r2SCAN meta-GGA gives monoclinic Mo<sub>2</sub>Be<sub>3</sub>B<sub>2</sub> (C2/m, monoclinic) an ε<sub>2</sub> at 0.5 eV excluding the intraband (Drude) term of 49, an ε<sub>2</sub> at 0.75 eV excluding the intraband (Drude) term of 43, an ε<sub>2</sub> at 1 eV excluding the intraband (Drude) term of 31, an ε<sub>2</sub> at 1.25 eV excluding the intraband (Drude) term of 25, an ε<sub>2</sub> at 1.5 eV excluding the intraband (Drude) term of 22 and an ε<sub>2</sub> at 2 eV excluding the intraband (Drude) term of 21.
r2SCAN meta-GGA gives hexagonal SnNbSe<sub>2</sub> (P6<sub>3</sub>/mmc, hexagonal) an ε<sub>2</sub> at 0.5 eV excluding the intraband (Drude) term of 39, an ε<sub>2</sub> at 0.75 eV excluding the intraband (Drude) term of 13, an ε<sub>2</sub> at 1 eV excluding the intraband (Drude) term of 11, an ε<sub>2</sub> at 1.25 eV excluding the intraband (Drude) term of 8.5, an ε<sub>2</sub> at 1.5 eV excluding the intraband (Drude) term of 11 and an ε<sub>2</sub> at 2 eV excluding the intraband (Drude) term of 10.
r2SCAN meta-GGA gives L10 PtZn an ε<sub>2</sub> at 0.5 eV excluding the intraband (Drude) term of 14, an ε<sub>2</sub> at 0.75 eV excluding the intraband (Drude) term of 8.5, an ε<sub>2</sub> at 1 eV excluding the intraband (Drude) term of 8.8, an ε<sub>2</sub> at 1.25 eV excluding the intraband (Drude) term of 11, an ε<sub>2</sub> at 1.5 eV excluding the intraband (Drude) term of 12 and an ε<sub>2</sub> at 2 eV excluding the intraband (Drude) term of 12.
r2SCAN meta-GGA predicts that cubic Au<sub>4</sub>Sn<sub>3</sub> (I-43d, cubic) has an ε<sub>2</sub> at 0.5 eV excluding the intraband (Drude) term of 212, an ε<sub>2</sub> at 0.75 eV excluding the intraband (Drude) term of 87, an ε<sub>2</sub> at 1 eV excluding the intraband (Drude) term of 61, an ε<sub>2</sub> at 1.25 eV excluding the intraband (Drude) term of 59, an ε<sub>2</sub> at 1.5 eV excluding the intraband (Drude) term of 47 and an ε<sub>2</sub> at 2 eV excluding the intraband (Drude) term of 24.
r2SCAN meta-GGA predicts that C14 Laves phase DyMg<sub>2</sub> (P6<sub>3</sub>/mmc, hexagonal) has an ε<sub>2</sub> at 3 eV excluding the intraband (Drude) term of 10 and an ε<sub>2</sub> at 5 eV excluding the intraband (Drude) term of 5.4.
r2SCAN meta-GGA predicts that WFe4Pd (F-43m) has an ε<sub>2</sub> at 0.5 eV excluding the intraband (Drude) term of 46, an ε<sub>2</sub> at 0.75 eV excluding the intraband (Drude) term of 73, an ε<sub>2</sub> at 1 eV excluding the intraband (Drude) term of 59, an ε<sub>2</sub> at 1.25 eV excluding the intraband (Drude) term of 46, an ε<sub>2</sub> at 1.5 eV excluding the intraband (Drude) term of 34 and an ε<sub>2</sub> at 2 eV excluding the intraband (Drude) term of 27.
r2SCAN meta-GGA predicts that cesium-intercalated graphite (CsC<sub>8</sub>) (P6<sub>2</sub>22, hexagonal) has an ε<sub>2</sub> at 0.5 eV excluding the intraband (Drude) term of 14, an ε<sub>2</sub> at 0.75 eV excluding the intraband (Drude) term of 9.8, an ε<sub>2</sub> at 1 eV excluding the intraband (Drude) term of 3.0, an ε<sub>2</sub> at 1.25 eV excluding the intraband (Drude) term of 1.5, an ε<sub>2</sub> at 1.5 eV excluding the intraband (Drude) term of 1.1 and an ε<sub>2</sub> at 2 eV excluding the intraband (Drude) term of 0.53.
r2SCAN meta-GGA predicts that monoclinic Ca<sub>8</sub>Pd<sub>2</sub>Sn (C2/m, monoclinic) has an ε<sub>2</sub> at 0.5 eV excluding the intraband (Drude) term of 48, an ε<sub>2</sub> at 0.75 eV excluding the intraband (Drude) term of 40, an ε<sub>2</sub> at 1 eV excluding the intraband (Drude) term of 30, an ε<sub>2</sub> at 1.25 eV excluding the intraband (Drude) term of 26, an ε<sub>2</sub> at 1.5 eV excluding the intraband (Drude) term of 18 and an ε<sub>2</sub> at 2 eV excluding the intraband (Drude) term of 10.
r2SCAN meta-GGA gives hexagonal Sc<sub>4</sub>Pt<sub>2</sub>Sn (P6<sub>3</sub>/mmc, hexagonal) an ε<sub>2</sub> at 0.5 eV excluding the intraband (Drude) term of 70, an ε<sub>2</sub> at 0.75 eV excluding the intraband (Drude) term of 64, an ε<sub>2</sub> at 1 eV excluding the intraband (Drude) term of 48, an ε<sub>2</sub> at 1.25 eV excluding the intraband (Drude) term of 27, an ε<sub>2</sub> at 1.5 eV excluding the intraband (Drude) term of 19 and an ε<sub>2</sub> at 2 eV excluding the intraband (Drude) term of 12.
r2SCAN meta-GGA predicts that tetragonal FeCoGa<sub>2</sub> (P4/mmm, tetragonal) has an ε<sub>2</sub> at 3 eV excluding the intraband (Drude) term of 11 and an ε<sub>2</sub> at 5 eV excluding the intraband (Drude) term of 12.
r2SCAN meta-GGA predicts that RuSbTe (Pmn21) has an ε<sub>2</sub> at 0.5 eV excluding the intraband (Drude) term of 3.5, an ε<sub>2</sub> at 0.75 eV excluding the intraband (Drude) term of 3.7, an ε<sub>2</sub> at 1 eV excluding the intraband (Drude) term of 6.8, an ε<sub>2</sub> at 1.25 eV excluding the intraband (Drude) term of 8.2, an ε<sub>2</sub> at 1.5 eV excluding the intraband (Drude) term of 9.7 and an ε<sub>2</sub> at 2 eV excluding the intraband (Drude) term of 11.
r2SCAN meta-GGA gives orthorhombic Zr<sub>2</sub>Ni<sub>3</sub>Al<sub>5</sub> (Cmc2<sub>1</sub>, orthorhombic) an ε<sub>2</sub> at 0.5 eV excluding the intraband (Drude) term of 64, an ε<sub>2</sub> at 0.75 eV excluding the intraband (Drude) term of 36, an ε<sub>2</sub> at 1 eV excluding the intraband (Drude) term of 27, an ε<sub>2</sub> at 1.25 eV excluding the intraband (Drude) term of 28, an ε<sub>2</sub> at 1.5 eV excluding the intraband (Drude) term of 26 and an ε<sub>2</sub> at 2 eV excluding the intraband (Drude) term of 21.
r2SCAN meta-GGA gives MgRh6Ge3P (P-6m2) an ε<sub>2</sub> at 0.5 eV excluding the intraband (Drude) term of 50, an ε<sub>2</sub> at 0.75 eV excluding the intraband (Drude) term of 35, an ε<sub>2</sub> at 1 eV excluding the intraband (Drude) term of 26, an ε<sub>2</sub> at 1.25 eV excluding the intraband (Drude) term of 30, an ε<sub>2</sub> at 1.5 eV excluding the intraband (Drude) term of 23 and an ε<sub>2</sub> at 2 eV excluding the intraband (Drude) term of 20.
r2SCAN meta-GGA gives MgZr5Al3 (P63/mcm) an ε<sub>2</sub> at 0.5 eV excluding the intraband (Drude) term of 28, an ε<sub>2</sub> at 0.75 eV excluding the intraband (Drude) term of 31, an ε<sub>2</sub> at 1 eV excluding the intraband (Drude) term of 28, an ε<sub>2</sub> at 1.25 eV excluding the intraband (Drude) term of 28, an ε<sub>2</sub> at 1.5 eV excluding the intraband (Drude) term of 20 and an ε<sub>2</sub> at 2 eV excluding the intraband (Drude) term of 22.
r2SCAN meta-GGA predicts that orthorhombic Cu<sub>6</sub>InGa (Pmm2, orthorhombic) has an ε<sub>2</sub> at 0.5 eV excluding the intraband (Drude) term of 77, an ε<sub>2</sub> at 0.75 eV excluding the intraband (Drude) term of 28, an ε<sub>2</sub> at 1 eV excluding the intraband (Drude) term of 13, an ε<sub>2</sub> at 1.25 eV excluding the intraband (Drude) term of 7.1, an ε<sub>2</sub> at 1.5 eV excluding the intraband (Drude) term of 6.7 and an ε<sub>2</sub> at 2 eV excluding the intraband (Drude) term of 3.0.
r2SCAN meta-GGA gives CaZr2Ir3 (P4/mmm) an ε<sub>2</sub> at 0.5 eV excluding the intraband (Drude) term of 58, an ε<sub>2</sub> at 0.75 eV excluding the intraband (Drude) term of 43, an ε<sub>2</sub> at 1 eV excluding the intraband (Drude) term of 38, an ε<sub>2</sub> at 1.25 eV excluding the intraband (Drude) term of 30, an ε<sub>2</sub> at 1.5 eV excluding the intraband (Drude) term of 23 and an ε<sub>2</sub> at 2 eV excluding the intraband (Drude) term of 13.
r2SCAN meta-GGA predicts that tetragonal Ta<sub>2</sub>Nb<sub>5</sub>Ga (I4/mmm, tetragonal) has an ε<sub>2</sub> at 0.5 eV excluding the intraband (Drude) term of 101, an ε<sub>2</sub> at 0.75 eV excluding the intraband (Drude) term of 66, an ε<sub>2</sub> at 1 eV excluding the intraband (Drude) term of 64, an ε<sub>2</sub> at 1.25 eV excluding the intraband (Drude) term of 45, an ε<sub>2</sub> at 1.5 eV excluding the intraband (Drude) term of 38 and an ε<sub>2</sub> at 2 eV excluding the intraband (Drude) term of 23.
r2SCAN meta-GGA gives tetragonal Sc<sub>5</sub>NiRu<sub>4</sub> (P4/mmm, tetragonal) an ε<sub>2</sub> at 0.5 eV excluding the intraband (Drude) term of 57, an ε<sub>2</sub> at 0.75 eV excluding the intraband (Drude) term of 27, an ε<sub>2</sub> at 1 eV excluding the intraband (Drude) term of 16, an ε<sub>2</sub> at 1.25 eV excluding the intraband (Drude) term of 11, an ε<sub>2</sub> at 1.5 eV excluding the intraband (Drude) term of 9.7 and an ε<sub>2</sub> at 2 eV excluding the intraband (Drude) term of 9.0.
r2SCAN meta-GGA gives rhombohedral Ti<sub>4</sub>NbN<sub>2</sub> (R-3m, rhombohedral) an ε<sub>2</sub> at 0.5 eV excluding the intraband (Drude) term of 83, an ε<sub>2</sub> at 0.75 eV excluding the intraband (Drude) term of 57, an ε<sub>2</sub> at 1 eV excluding the intraband (Drude) term of 33, an ε<sub>2</sub> at 1.25 eV excluding the intraband (Drude) term of 25, an ε<sub>2</sub> at 1.5 eV excluding the intraband (Drude) term of 22 and an ε<sub>2</sub> at 2 eV excluding the intraband (Drude) term of 19.
r2SCAN meta-GGA gives Nb4ZnC2Sb (P-6m2) an ε<sub>2</sub> at 0.5 eV excluding the intraband (Drude) term of 52, an ε<sub>2</sub> at 0.75 eV excluding the intraband (Drude) term of 53, an ε<sub>2</sub> at 1 eV excluding the intraband (Drude) term of 43, an ε<sub>2</sub> at 1.25 eV excluding the intraband (Drude) term of 35, an ε<sub>2</sub> at 1.5 eV excluding the intraband (Drude) term of 30 and an ε<sub>2</sub> at 2 eV excluding the intraband (Drude) term of 21.
r2SCAN meta-GGA predicts that rhombohedral SrMg<sub>2</sub>Au<sub>4</sub>Al (R-3m, rhombohedral) has an ε<sub>2</sub> at 0.5 eV excluding the intraband (Drude) term of 67, an ε<sub>2</sub> at 0.75 eV excluding the intraband (Drude) term of 53, an ε<sub>2</sub> at 1 eV excluding the intraband (Drude) term of 34, an ε<sub>2</sub> at 1.25 eV excluding the intraband (Drude) term of 30, an ε<sub>2</sub> at 1.5 eV excluding the intraband (Drude) term of 25 and an ε<sub>2</sub> at 2 eV excluding the intraband (Drude) term of 23.
r2SCAN meta-GGA gives orthorhombic Nd<sub>2</sub>Co<sub>2</sub>Al (Immm, orthorhombic) an ε<sub>2</sub> at 3 eV excluding the intraband (Drude) term of 13 and an ε<sub>2</sub> at 5 eV excluding the intraband (Drude) term of 6.7.
r2SCAN meta-GGA gives monoclinic Sc<sub>2</sub>Zn<sub>3</sub>Al<sub>3</sub> (Pm, monoclinic) an ε<sub>2</sub> at 0.5 eV excluding the intraband (Drude) term of 61, an ε<sub>2</sub> at 0.75 eV excluding the intraband (Drude) term of 36, an ε<sub>2</sub> at 1 eV excluding the intraband (Drude) term of 34, an ε<sub>2</sub> at 1.25 eV excluding the intraband (Drude) term of 32, an ε<sub>2</sub> at 1.5 eV excluding the intraband (Drude) term of 31 and an ε<sub>2</sub> at 2 eV excluding the intraband (Drude) term of 23.
r2SCAN meta-GGA gives orthorhombic La<sub>2</sub>Ni<sub>2</sub>Ge (Immm, orthorhombic) an ε<sub>2</sub> at 0.5 eV excluding the intraband (Drude) term of 44, an ε<sub>2</sub> at 0.75 eV excluding the intraband (Drude) term of 38, an ε<sub>2</sub> at 1 eV excluding the intraband (Drude) term of 31, an ε<sub>2</sub> at 1.25 eV excluding the intraband (Drude) term of 31, an ε<sub>2</sub> at 1.5 eV excluding the intraband (Drude) term of 27 and an ε<sub>2</sub> at 2 eV excluding the intraband (Drude) term of 21.